DFT results

hybrid DFT (HSE06) predicts that KBiO₃ (Cmcm) has a formation enthalpy of -1.05 eV/atom.
DFT (r2SCAN) predicts that LiIr2O4 (P2/m) has a formation enthalpy of -0.98 eV/atom.
r2SCAN+rVV10 predicts that AcSi (Cmcm) has a formation enthalpy of -0.65 eV/atom.
r2SCAN+rVV10 gives LiHgGaF₆ (P3̄1c) a formation enthalpy of -2.58 eV/atom.